r2SCAN meta-GGA gives Zn3HgS4 [P3m1] a density ρ of 5.178 g cm⁻³, a ⟨d_NN⟩ of 2.355 Å, an a-axis lattice constant of 3.879 Å, a c of 12.92 Å and an average distance from the Zn site to its 4 nearest neighbors of 2.354 Å. DFT (PBE) predicts that TlAg3Se2 [C2/m] ((001) biaxial strain, ε_∥ = -2.4%, ε_⊥ = 0) has an effective mass of electrons of 0.24 m0. r2SCAN meta-GGA predicts that B-Ta2O5 (+1.5% biaxial strain parallel to (010)) has a hole effective mass (harmonic mean over directions) of 2.744 m0, an E(ε) − E(0) of 4.392 meV atom⁻¹ and a ⟨σ_∥⟩ (tension positive) of 4.160 GPa. vdW-DF gives Mg2AsBr [R3m] a bulk modulus K of 27 GPa.